Computed values

formula & symmetry & system & functional & remark & result \\
\hline
amorphous Ga-Zn-O with Ga:Zn = 1:1 & - & O atom (bonded to 2 Ga and 1 Zn; 3.18 Å from the defect) at an O vacancy (charge 0; the missing O was bonded to 1 Ga and 3 Zn; nearest metals Zn at 1.4 Å, Zn at 1.8 Å, Zn at 2.1 Å, Ga at 2.2 Å and Ga at 3.5 Å) & LAK on r2SCAN geometries & such values missed their lab check; a learned potential made the glass & ¹⁷O quadrupole coupling C_Q (eQV_zz/h) 4.85 MHz \\
amorphous In-Ga-Zn oxide (In:Ga:Zn = 2:3:1) & - & Ga atom (bonded to 4 O at 1.79 to 1.88 Å), defect-free, quenched sample 7 & r²SCAN & such values missed their lab check; a learned potential made the glass & gallium-71 quadrupolar coupling C_Q -17.3 MHz; η$_{Q}$ 0.29 \\
α-AlF$_{3}$(01$\bar{1}$2) plus one AlF$_{3}$ unit & - & reaction Al(DME)* + 3 F* → AlF3(DME)(g) (DME = 1,2-dimethoxyethane) at the added Al atom (originally bonded to 5 F), 1.92 nm² surface cell & ωB97M-V//r2SCAN+rVV10 & not checked against measurements; a state may be metastable & etch product desorption energy 3.75 eV \\
α-Al2O3 & R-3c & F on O's site next to Ge on Al's site, charge +1, spin 1/2, about C1 symmetry, nucleus: O with 3 Al at 1.85 to 1.98 Å and 1 Ge at 2.13 Å, 2.13 Å from the atom with the most spin & r2SCAN on HSE06 geometries & this charge is never the stable one; in a test radical the isotropic part was over 25% off the all-electron value & isotropic part of the ¹⁷O hyperfine tensor -73.8 MHz; anisotropic ¹⁷O hyperfine coupling constant b (A∥ = a + 2b) -14.8 MHz \\
($\bar{1}$11)-oriented monoclinic HfO$_{2}$ after surface hydroxylation (2.3 × 10¹⁴ terminal and 2.3 × 10¹⁴ bridging OH groups/cm²) & - & F atom (bonded to Si, and to Hf of the surface) of intact adsorbed SiMe3F, surface coverage 0.76 nm⁻² & HSE06 ΔSCF on r2SCAN+rVV10 geometries & not checked against measurements; at best metastable, as a reacted form is lower & core-level F 1s binding-energy shift (relative to F bonded to Si in gaseous SiMe3F) 0.38 eV \\
gaseous Co(CF3)(CO)3 & - & name: tricarbonyl(trifluoromethyl)cobalt & ωB97M-V//ωB97X-D3(BJ) & not checked against measurements; the double hybrid and the other functionals disagree; a ground state's spin is unsure & VIE 8.21 eV; EA (adiabatic) 2.16 eV \\
substitutional Y on the Ga site at the 180° domain wall lying in the (11$\bar{2}$0) plane of wurtzite GaN & - & (11-20) armchair IDB, defect in the 0 charge state, 114 Å² of wall per defect, wall constrained to stay flat while moving & LDA on r2SCAN+rVV10 geometries & not checked against measurements & energy barrier for the domain wall to step through the defect in the easier direction 1.992 eV; energy barrier for the domain wall to step through the defect in the harder direction 1.992 eV; highest overall energy barrier for domain-wall motion past the defect in the easier direction 2.442 eV; maximum cumulative energy rise as the domain wall passes the defect, harder direction 2.443 eV; pristine-wall migration barrier for the same area of wall 2.277 eV \\
aqueous Si-N bond cleavage of SiF$_{2}$-NH in the SiF$_{2}$NH(SiH$_{2}$NH) ring (silicon nitride cluster model) by water & - & 3 additional explicit water molecules, pure water, associative mechanism & ωB97M-V/SMD//B3LYP-D4 & this method missed its lab check & relative electronic energy of the pre-reactive complex (separated reactants set to zero) -19.6 kJ/mol; electronic energy of TS1 (Si–O bond formation) relative to the isolated reactants -20.1 kJ/mol; electronic energy of INT1 (adduct) relative to the isolated reactants -25.6 kJ/mol; relative electronic energy of TS2 (3 H transfers, separated reactants as zero) -16.0 kJ/mol; E$_{elec}$ rel. to isolated reactants (2nd intermediate, adduct) -125.5 kJ/mol; third-step (Si–N bond scission) transition-state electronic energy relative to the reactants at infinite separation -121.3 kJ/mol \\
NH$_{2}$/NH-terminated β-Si$_{3}$N$_{4}$(0001) (6.0 NH$_{2}$/nm², 6.0 NH/nm²) & - & etch step (*N)2(*NH)Si(CH3) + HF(g) → (*N)2(*NH)SiF + CH4(g) (HF replacing CH3), 1.50 nm² surface cell & HSE06-D3(BJ)//r2SCAN+rVV10 with a CCSD(T) cluster correction & not checked against measurements & reactant adsorption energy (negative if bound) -0.71 eV; ΔE$_{rxn}$ with reactants and products at infinite separation -1.76 eV; reaction energy from separated reactants to adsorbed products -1.91 eV; desorption energy E$_{des}$ of the volatile product 0.15 eV \\
Fe(001)/P4mm-PbTiO$_{3}$(001)/Fe(001) junction in short circuit & - & 17 cation planes with TiO$_{2}$ outermost, Fe in the bcc structure strained to the film's in-plane cell, sharp-interface monodomain model & LDA on r2SCAN+rVV10 geometries & not checked against measurements; carriers spilled into the film in r2SCAN+rVV10, so barriers and fields reflect a pinned band edge, not the interface & out-of-plane electric field in the film (negative when opposite to the polarization) -1.5 MV/cm \\
adsorbate-free GaAs(110) & - & etch step *Ga + *AsH2 + HBr(g) → *Ga-Br + AsH3(g) (HBr turning AsH2 into AsH3; once the site has reacted with 2 HBr), 1.35 nm² surface cell & HSE06-D3(BJ)//r2SCAN+rVV10 & not checked against measurements; the barrier may be largely the molecule's release from another site & intrinsic activation barrier (referenced to the adsorbed reactants) 0.46 eV; transition-state energy minus the sum of the isolated reactant energies -0.29 eV; backward activation energy E$_{a}$,b (adsorbed products as reference) 1.02 eV \\
substrate-free ($\bar{2}$01) film of beta-Ga$_{2}$O$_{3}$ (C2/m) made up of 4 cationic layers & - & indices defined for lattice constants 12.2, 3.0, 5.8 Å, nothing adsorbed & r2SCAN+rVV10 & not checked against measurements & surface stress σ$_{s}$ parallel to the 3.04 Å side of the cell (+ tensile, − compressive) -2.81 N/m; surface stress component perpendicular to the 3.04 Å axis (positive in tension) -2.34 N/m; magnitude of the shear component of the surface stress along the 3.04 Å axis 0.01 N/m \\